Simulation summary

When the (001) surface of MgY2Te4 (#12) (13.1-Å-thick slab) is calculated with HISS, the electron affinity is 4.34 eV.